formula; system; theory; remark; result
Si(100)-(2×1), with one H on each dimer atom; "etch step (*Ge)2(*SiH)SiF + HF(g) + H2O(g) → (*Ge)(*SiH)SiF2 + *GeH + H2O(g) (HF breaking the Si-Ge back bond, with H2O as the proton's relay; Ge in place of two of the site's Si neighbours), 1.18 nm² cell"; rev-vdW-DF2//r2SCAN+rVV10; "r2SCAN+rVV10 missed its lab check on barriers; a higher saddle may lie on the way; the saddle covers only a later part of the step"; "activation barrier (from the adsorbed state) 1.00 eV; transition-state energy (relative to the separated reactants) 0.22 eV"
clean bixbyite In2O3(111); ligand transfer O* + BF3 → O-BF2* + F*, which hands F to a top In atom (originally bonded to 5 O), 1.78 nm² cell; r2SCAN+rVV10; "not checked against measurements; the ligand ends on another atom"; "activation barrier (from the adsorbed state) 0.51 eV; transition-state energy (relative to the separated reactants) -1.48 eV; reverse barrier 0.21 eV"
α-cristobalite SiO2(101) with 4.9 single silanols per nm²; "etch step (*O)3Zr(OH) + HCl(g) → (*O)3ZrCl + H2O(g) (HCl replacing OH; Zr in place of the reacting Si atom), 1.63 nm² cell"; HSE06-D3(BJ)//r2SCAN+rVV10; "r2SCAN+rVV10 missed its lab check on barriers; a higher saddle may lie on the way; the saddle covers only a later part of the step; the saddle may be that of another motion"; "activation barrier (from the start of the path) 0.29 eV; transition-state energy (relative to the separated reactants) -0.96 eV; overall barrier (largest rise from any state to a later one, desorption included) 0.78 eV"
Cl/Ge(001)-(2×1), Cl-covered everywhere but the reaction site; reaction SiH2Cl2(g) → SiH2Cl* + Cl* (dissociative adsorption) at the two atoms of one dimer (bare Ge and bare Ge), 2.56 nm² cell; rev-vdW-DF2//r2SCAN+rVV10; r2SCAN+rVV10 missed its lab check on barriers; "activation barrier (from the adsorbed state) 0.73 eV; transition-state energy (relative to the separated reactants) 0.06 eV; reverse barrier 1.12 eV; overall barrier (largest rise from any state to a later one) 0.73 eV"
clean Si(001)-(2×1) with one C atom in the nearest equivalent top-layer site not bonded to the reaction site; reaction BH3(g) → BH2* + H* (dissociative adsorption) at the two atoms of one dimer (bare Si and bare Si), 2.36 nm² cell; r2SCAN+rVV10; this method missed its lab check on barriers; "activation barrier (from the adsorbed state) 0.07 eV; transition-state energy (relative to the separated reactants) -2.15 eV; reverse barrier 0.04 eV"
SiBCN (amorphous, 8 at% H, model formula Si28B24N54C8H10); reaction Si-C + H2O → Si-OH + H-C of one molecule with one Si-C bond, at one 1.82 Å bond picked for a low transition state, with the attacked Si bonded to 3 N and 1 C, and the leaving C to 1 B and 2 Si at angles of 106° and 133° to the bond; rev-vdW-DF2 on r2SCAN+rVV10 geometries; "barely checked against measurements; the glass is a bond-switching model; other bonds change too; this glass's gap and easiest reactions may be those of defects; probably about 0.2 eV too low, to judge by coupled cluster on molecules; the attacked bond doesn't fully break"; activation barrier (from the molecule's lowest state beside the bond) 0.66 eV
OH-terminated a-MoO3 (4.1 OH/nm²) as a model for molybdenum native oxide; reaction MoCp2H2 → MoH(C5H5)2* + H* (MoCp2H2 = bis(cyclopentadienyl)dihydridomolybdenum), 1.46 nm² cell; r2SCAN+rVV10; "this method missed its lab check on barriers; one patch of a glass that a learned potential made; the path was followed in a higher electronic state"; "activation barrier (from the adsorbed state) 1.35 eV; transition-state energy (relative to the separated reactants) -0.76 eV"
Cu2O(100) with a bridging OH density of 5.6 nm⁻², as a model of the native oxide on Cu; "reaction C6H11* + H2 → C6H12 + H* at a full inhibitor layer of 3-hexyne (bound by hexyne + H* → C6H11*; 2.8 per nm²), 1.43 nm² cell"; rev-vdW-DF2//r2SCAN+rVV10; "r2SCAN+rVV10 missed its lab check on layers' densities and losses; a spin crossing wasn't calculated"; "activation barrier (from the adsorbed state) 1.90 eV; transition-state energy (relative to the separated reactants) 1.86 eV"
0.50 ML O/W(110) in the (2×1) phase (3-fold hollow sites); reaction MoF6 → MoF5* + F*, 1.13 nm² cell; RPBE//r2SCAN+rVV10; "r2SCAN+rVV10 missed its lab check on barriers; includes a rearrangement of the surface"; activation barrier (from the adsorbed state) 0.18 eV
hydroxylated α-Al2O3(0001), with 15.3 bridging OH per nm²; "reaction (O)2AlEt* + H2O → (O)2Al(OH)* + C2H6 (co-reactant's ligand exchange; following O-H* + AlEt3 → O-AlEt2* + C2H6 and then O-H* + O-AlEt2* → (O)2AlEt* + C2H6; the grafted Al is bonded to one Al, two O and one OH of the surface), 1.37 nm² cell"; rev-vdW-DF2//r2SCAN+rVV10; "r2SCAN+rVV10 missed its lab check on barriers; a higher saddle may lie on the way; the saddle covers only a later part of the step"; "activation barrier (from the adsorbed state) 0.76 eV; transition-state energy (relative to the separated reactants) 0.11 eV; reverse barrier (from the adsorbed products) 1.28 eV"
amorphous phase of Hf2Si2O5N2; reaction Si-N + H2O → Si-OH + H-N of one molecule with one Si-N bond, at the bond with the lowest transition state found; r2SCAN+rVV10; "barely checked against measurements; a learned potential made the glass; probably about 0.2 eV too low, to judge by coupled cluster on molecules; the search is unsure in glasses with a metal"; activation barrier (from the molecule's lowest state beside the bond) 0.17 eV
H-terminated In0.25Ga0.75N(000-1); "reaction Mg(C5H5)2(g) + H* → MgC5H5* + C5H6(g) (exchange with a surface group; the molecule's C atom bonds to the surface group's H atom, and the rest of the molecule stays on the surface) at a surface N atom, H on three top atoms in four, 1.11 nm² cell"; r2SCAN+rVV10; "not checked against measurements; a higher saddle may lie on the way; a lower path may exist; one random arrangement of the alloy"; "activation barrier (from the adsorbed state) 2.44 eV; transition-state energy (relative to the separated reactants) 1.27 eV; reverse barrier (from the adsorbed products) 1.63 eV; overall barrier (largest rise from any state to a later one, desorption included) 2.44 eV"
pristine (100) surface of TiN; reaction RuO4 → RuO2* + O* + O* (in which further bonds part too), 1.16 nm² cell; r2SCAN+rVV10; "this method missed its lab check on barriers; a higher saddle may lie on the way; other bonds change too; the adsorbed molecule has a nearly broken bond"; activation barrier (from the adsorbed state) 1.77 eV
fluorinated monoclinic HfO2(001), with 7.6 bridging F per nm²; etch step HBr(g) → Br (on 1 Hf) + H (on 1 O) (HBr splitting its H-Br bond, starting over Hf and O), 1.06 nm² cell; r2SCAN+rVV10; "not checked against measurements; no saddle was found; the surface is metastable, as it has a lower form"; activation barrier (from the start of the path) 0.00 eV
clean Cu(111); "reaction EtOH → C2H5O* + H* (by C-H scission; EtOH = ethanol), 0.88 nm² cell"; optB88-vdW//r2SCAN+rVV10; r2SCAN+rVV10 missed its lab check on barriers; "activation barrier (from the adsorbed state) 1.40 eV; transition-state energy (relative to the separated reactants) 0.87 eV"
fluorinated monoclinic ZrO2(-111), with 18.0 F per nm²; etch step *ZrF5 + HF(g) → *ZrF5-F + H (on 1 O) (HF splitting its H-F bond), 1.33 nm² cell; HSE06-D3(BJ)//r2SCAN+rVV10; "not checked against measurements; a lower path may exist; a surface atom is also pulled from its site; the surface is metastable, as it has a lower form"; "activation barrier (from the adsorbed state) 1.63 eV; transition-state energy (relative to the separated reactants) 0.96 eV; reverse barrier 0.32 eV"